PBEsol run on (0001) face of beta-Si3N4 carrying 6.0 NH2 sites and 6.0 NH sites per nm², band of the antisymmetric N-H stretch of NH2 bonded to Hf (one mode per cell) at the reacting site after the step N-HfCl3* + NH3 → N-HfCl2(NH2)* + HCl (earlier: HfCl4 binds at N-H and loses Cl as HCl), supercell cross-section 1.5 nm² (remark: not checked against measurements; the product may have lower forms; rough, from few k-points) finished: infrared intensity per cell, sum of the two in-plane polarizations = 0.4 km/mol
r2SCAN run on H interstitial near the Al2O3/GaN(0001) interface, 3.7 Å into amorphous Al2O3 from interface 1, Ga face (0001) of GaN against Al2O3, bonded to 1 O at charge +1 and to 1 Al at charge -1 (remark: one site in one model; its depth differs with its charge; the same calculation in HSE06 missed its lab check) finished: thermodynamic charge-state transition energy (+1/-1) from the valence band top of GaN = 2.19 eV
RPBE//rev-vdW-DF2 run on loss of one Cl atom from adsorbed MoO2Cl to the Mo(111) surface, leaving MoO2* and Cl* (remark: this method puts whole depositions too far uphill) finished: reaction energy at infinite separation of the adsorbed species = -0.01 eV
r²SCAN with spin–orbit coupling run on BaIrGe3 in I4mm, DFT-r2SCAN optimised crystal structure finished: G/A (ballistic) across (001) = 0.414 ×10¹⁵ S/m², G/A (ballistic) across (100) = 0.309 ×10¹⁵ S/m², G/A (ballistic) across (110) = 0.300 ×10¹⁵ S/m², G/A (ballistic) across (101) = 0.345 ×10¹⁵ S/m², G/A (ballistic) across (111) = 0.321 ×10¹⁵ S/m²